{"formula": "diamond cubic Si", "case": "C_Si-Fᵢ, net spin 0 μB at charge +1 and 1 μB at charge 0", "xc": "DD-r²SCAN", "remark": "one charge is never the lowest (negative U)", "configuration coordinate displacement ΔQ for the +1/0 transition [amu^½ Å]": 1.42, "maximum atomic displacement between charge states +1 and 0 [Å]": 0.19}
{"formula": "rock-salt MgO", "case": "Ag_Mg defect, net spin 1 μB at charge 0 and 0 μB at charge -1", "xc": "HSE", "configuration coordinate displacement ΔQ for the 0/-1 transition [amu^½ Å]": 1.42, "maximum atomic displacement between charge states 0 and -1 [Å]": 0.13}
{"formula": "N vacancy near the interface of SiO2 on Si3N4 (model 2)", "case": "2.2 Å into the amorphous Si3N4 from interface 2, at a site bonded to 3 Si", "xc": "HSE", "remark": "one site in one model; this method missed its lab check; includes rebonding", "configuration coordinate displacement ΔQ for the +1/-1 transition [amu^½ Å]": 14.9}
{"formula": "cubic Y₂O₃", "sg": "Ia3̄", "case": "Si_Y defect, on the Y site with 6 O neighbours at a mean 2.28 Å, net spin 1 μB at charge 0 and 0 μB at charge -1, in a metastable form at charge 0", "xc": "r²SCAN", "remark": "it has rearranged away from the named sites; one charge is never the lowest (negative U)", "configuration coordinate displacement ΔQ for the 0/-1 transition [amu^½ Å]": 2.37, "maximum atomic displacement between charge states 0 and -1 [Å]": 0.15}
{"formula": "alpha-quartz SiO2", "sg": "P3221", "case": "interstitial B, net spin 1 μB at charge 0 and 0 μB at charge -1, in a metastable form at charge 0", "xc": "r²SCAN", "remark": "one charge is never the lowest (negative U)", "configuration coordinate displacement ΔQ for the 0/-1 transition [amu^½ Å]": 7.08, "maximum atomic displacement between charge states 0 and -1 [Å]": 1.28}
{"formula": "diamond-cubic Ge", "case": "As_Ge-V_Ge, net spin 0 μB at charge -1 and 1 μB at charge -2", "xc": "HISS", "remark": "the spin is unsure", "configuration coordinate displacement ΔQ for the -1/-2 transition [amu^½ Å]": 2.94, "maximum atomic displacement between charge states -1 and -2 [Å]": 0.14}
{"formula": "O vacancy near the amorphous Al₂O₃/amorphous SiO₂ interface", "case": "4.7 Å into the amorphous SiO2 from interface 1, at a site bonded to 2 Si", "xc": "HSE", "remark": "one site in one model; its rebonding leaves an atom further out short of a bond; this method missed its lab check; includes rebonding", "configuration coordinate displacement ΔQ for the +2/0 transition [amu^½ Å]": 20.1}
{"formula": "monoclinic HfO2", "sg": "P21/c", "case": "interstitial W, net spin 1 μB at charge -1 and 0 μB at charge -2", "xc": "HSE", "configuration coordinate displacement ΔQ for the -1/-2 transition [amu^½ Å]": 5.84, "maximum atomic displacement between charge states -1 and -2 [Å]": 0.33}
{"formula": "O vacancy near the interface between amorphous HfO₂ and monolayer WS₂, HfO₂ on top", "case": "4.2 Å into the amorphous HfO2 from interface 1, at a site bonded to 3 Hf", "xc": "HSE06+D3(BJ)", "remark": "one site in one model; one charge is only metastable; a lower structure may be missing; this method missed its lab check; includes rebonding", "configuration coordinate displacement ΔQ for the +2/0 transition [amu^½ Å]": 12.4}
{"formula": "β-Si₃N₄", "case": "B_Si-Si_N, on the N site with 3 Si neighbours at a mean 1.73 Å, net spin 0 μB at charge +2 and 1 μB at charge +1", "xc": "r²SCAN", "configuration coordinate displacement ΔQ for the +2/+1 transition [amu^½ Å]": 2.77, "maximum atomic displacement between charge states +2 and +1 [Å]": 0.32}
{"formula": "wurtzite GaN", "sg": "P63mc", "case": "S on N's site next to interstitial H, net spin 1 μB at charge +1 and 0 μB at charge 0, in a metastable form at charge +1", "xc": "r²SCAN", "remark": "one charge is never the lowest (negative U); the pair isn't bound at some charges", "configuration coordinate displacement ΔQ for the +1/0 transition [amu^½ Å]": 1.77, "maximum atomic displacement between charge states +1 and 0 [Å]": 0.18}
{"formula": "HfZrO₄", "sg": "Pc", "case": "N_O defect, on the O site with 2 Hf + 1 Zr neighbours at a mean 2.11 Å, net spin 1 μB at charge +2 and 0 μB at charge +1, in a metastable form at charge +1", "xc": "HISS", "configuration coordinate displacement ΔQ for the +2/+1 transition [amu^½ Å]": 2.63, "maximum atomic displacement between charge states +2 and +1 [Å]": 0.21}
{"formula": "substitutional nitrogen (N_O) near the interface in an amorphous HfO₂-on-InGaZn₄O₇ stack, both layers amorphous", "case": "4.0 Å into the amorphous InGaZn4O7 from interface 2, at a site bonded to 1 Ga + 2 Zn", "xc": "HSE", "remark": "one site in one model; the glass itself may hold the carrier; not converged with the cell's size; this method missed its lab check; includes rebonding", "configuration coordinate displacement ΔQ for the +2/0 transition [amu^½ Å]": 18.0}
{"formula": "O_i in the interfacial region of HfO₂ on Ge(001)", "case": "5.9 Å into the amorphous HfO2 from interface 1, the upper (001) face of Ge against HfO2, bonded to 3 Hf + 1 O at charge 0, bonded to 3 Hf at charge -2", "xc": "HSE", "remark": "one site in one model; one charge is only metastable; includes a wider rearrangement of the stack; the defect moves or rebonds away from this site; its depth differs with its charge; this method missed its lab check; includes rebonding", "configuration coordinate displacement ΔQ for the -1/-2 transition [amu^½ Å]": 23.1}
{"formula": "alpha-Al₂O₃", "sg": "R3̄c", "case": "C_O defect, net spin 0 μB at charge +2 and 1 μB at charge +1", "xc": "HISS", "remark": "it has rearranged away from the named sites; one charge is never the lowest (negative U)", "configuration coordinate displacement ΔQ for the +2/+1 transition [amu^½ Å]": 3.48, "maximum atomic displacement between charge states +2 and +1 [Å]": 0.55}
{"formula": "H interstitial near the amorphous Y₂O₃/amorphous SiO₂ interface", "case": "2.0 Å into the amorphous SiO2 from interface 1, bonded to 1 O at charge +1, bonded to 1 Si at charge -1", "xc": "HSE", "remark": "one site in one model; a metastable level; includes a wider rearrangement of the stack; the H stays a proton, with its electrons on the stack's own atoms; not converged with the cell's size; this method missed its lab check; includes rebonding", "configuration coordinate displacement ΔQ for the 0/-1 transition [amu^½ Å]": 13.3}
{"formula": "interstitial H near the interface of SiO2 on relaxed Si0.25Ge0.75(001)", "case": "8.7 Å into the Si0.25Ge0.75 from interface 1, bonded to 1 Ge + 1 Si at charge +1, bonded to 1 Si at charge -1", "xc": "HSE", "remark": "one site in one model; its depth differs with its charge; this method missed its lab check; includes rebonding", "configuration coordinate displacement ΔQ for the +1/-1 transition [amu^½ Å]": 6.3}
{"formula": "cubic Sc₂O₃", "sg": "Ia3̄", "case": "Hᵢ defect, net spin 0 μB at charge +1 and 1 μB at charge 0", "xc": "HISS", "remark": "one charge is never the lowest (negative U)", "configuration coordinate displacement ΔQ for the +1/0 transition [amu^½ Å]": 2.84, "maximum atomic displacement between charge states +1 and 0 [Å]": 1.83}
{"formula": "interstitial H near the interface of amorphous ZrO2 on amorphous Al2O3", "case": "1.9 Å into the amorphous ZrO2 from interface 2, bonded to 1 O at charge +1, bonded to 2 Zr at charge -1", "xc": "HSE", "remark": "one site in one model; this method missed its lab check; includes rebonding", "configuration coordinate displacement ΔQ for the +1/-1 transition [amu^½ Å]": 9.2}
{"formula": "wurtzite BeO", "sg": "P63mc", "case": "vacancy of O, net spin 1 μB at charge -3 and 0 μB at charge -4, in a metastable form at charge -3", "xc": "DD-r²SCAN", "remark": "one charge is never the lowest (negative U); the same atoms are lower as another defect; an unsure charge correction", "configuration coordinate displacement ΔQ for the -3/-4 transition [amu^½ Å]": 2.58, "maximum atomic displacement between charge states -3 and -4 [Å]": 0.72}
{"formula": "beta-Ga₂O₃", "case": "P_O defect, on the O site with 3 Ga neighbours at a mean 1.91 Å, net spin 0 μB at charge +1 and 1 μB at charge 0, in a metastable form at charge +1", "xc": "DD-r²SCAN", "remark": "one charge is never the lowest (negative U)", "configuration coordinate displacement ΔQ for the +1/0 transition [amu^½ Å]": 6.04, "maximum atomic displacement between charge states +1 and 0 [Å]": 0.94}
{"formula": "a Ga vacancy near the interface of SiO2 on the polar faces of Al0.25Ga0.75N", "case": "3.9 Å into the Al0.25Ga0.75N from interface 2, the N face, (000-1), of Al0.25Ga0.75N against SiO2, at a site bonded to 4 N", "xc": "HSE", "remark": "one site in one model; the defect moves or rebonds away from this site; this method missed its lab check; includes rebonding", "configuration coordinate displacement ΔQ for the +2/0 transition [amu^½ Å]": 11.5}
{"formula": "h-BN", "case": "N_B defect, net spin 0 μB at charge +2 and 1 μB at charge +1", "xc": "HISS", "configuration coordinate displacement ΔQ for the +2/+1 transition [amu^½ Å]": 0.50, "maximum atomic displacement between charge states +2 and +1 [Å]": 0.05}
{"formula": "a C vacancy near the interface of SiO2 on 4H-SiC(1-100)", "case": "0.2 Å into the 4H-SiC from interface 2, at a site bonded to 1 O + 3 Si", "xc": "HSE", "remark": "one site in one model; the defect moves or rebonds away from this site; includes a wider rearrangement of the stack; this method missed its lab check; includes rebonding", "configuration coordinate displacement ΔQ for the +2/0 transition [amu^½ Å]": 13.0}
{"formula": "diamond (C)", "case": "O_C-V_C, net spin 3 μB at charge -1 and 2 μB at charge -2", "xc": "r²SCAN", "remark": "the spin is unsure", "configuration coordinate displacement ΔQ for the -1/-2 transition [amu^½ Å]": 0.64, "maximum atomic displacement between charge states -1 and -2 [Å]": 0.14}
{"formula": "B4 ZnO", "case": "Cu_Zn-V_Zn, net spin 2 μB at charge -1 and 1 μB at charge -2, in a metastable form at charge -1", "xc": "HISS", "configuration coordinate displacement ΔQ for the -1/-2 transition [amu^½ Å]": 3.12, "maximum atomic displacement between charge states -1 and -2 [Å]": 0.28}
{"formula": "2H-AlN", "case": "Be_Al defect, net spin 1 μB at charge 0 and 0 μB at charge -1", "xc": "HSE", "configuration coordinate displacement ΔQ for the 0/-1 transition [amu^½ Å]": 2.08, "maximum atomic displacement between charge states 0 and -1 [Å]": 0.45}
{"formula": "cassiterite (SnO₂)", "case": "Ca_Sn defect, net spin 2 μB at charge 0 and 1 μB at charge -1", "xc": "r²SCAN", "remark": "the spin is unsure", "configuration coordinate displacement ΔQ for the 0/-1 transition [amu^½ Å]": 0.89, "maximum atomic displacement between charge states 0 and -1 [Å]": 0.03}
{"formula": "baddeleyite (ZrO₂)", "case": "Ga_Zr defect, net spin 1 μB at charge 0 and 0 μB at charge -1", "xc": "r²SCAN", "remark": "the same atoms are lower as another defect", "configuration coordinate displacement ΔQ for the 0/-1 transition [amu^½ Å]": 2.38, "maximum atomic displacement between charge states 0 and -1 [Å]": 0.17}
{"formula": "F interstitial near the amorphous Al₂O₃/amorphous InGaZn₄O₇ interface", "case": "3.7 Å into the amorphous Al2O3 from interface 1, bonded to 1 Al at charge +1, bonded to 2 Al at charge -1", "xc": "HSE", "remark": "one site in one model; a metastable level; includes a wider rearrangement of the stack; involves a charge at which the stack's own anions bond to each other; the defect moves or rebonds away from this site; its depth differs with its charge; this method missed its lab check; includes rebonding", "configuration coordinate displacement ΔQ for the +1/0 transition [amu^½ Å]": 22.0}
{"formula": "4H-SiC", "sg": "P63mc", "case": "Zn on Si's site, on the hexagonal site of Si, net spin 3 μB at charge +1 and 2 μB at charge 0", "xc": "r²SCAN", "remark": "the spin is unsure; one charge would lose its carrier to a band", "configuration coordinate displacement ΔQ for the +1/0 transition [amu^½ Å]": 0.75, "maximum atomic displacement between charge states +1 and 0 [Å]": 0.07}
{"formula": "Ge on Hf's site near the interface of monoclinic HfO2(001) on amorphous SiO2", "case": "0.5 Å into the monoclinic HfO2 from interface 2, at a site bonded to 7 O", "xc": "HSE", "remark": "one site in one model; this method missed its lab check; includes rebonding", "configuration coordinate displacement ΔQ for the 0/-2 transition [amu^½ Å]": 10.7}